Simulation summary

Within r²SCAN, WThLi2N4 (Pc) (remark: without LO-TO splitting) is found to have a highest-frequency Γ mode without LO–TO splitting of 888 cm^-1.